DFT results

crystal  symmetry  functional  crystal density [g/cm^3]  energy above the lowest-energy combination of other phases [meV atom⁻¹]  crystal binding energy relative to isolated atoms [eV/atom]
rhombohedral BaK2O12Os4  R-3  r2SCAN+rVV10  6.90  79  5.37